r2SCAN predicts that BN (P6̄m2, No. 187) (remark: doubtful: it includes the strain energy of another functional's geometry) has an energy difference ΔE with respect to the P63/mmc phase of -1.74 meV per atom.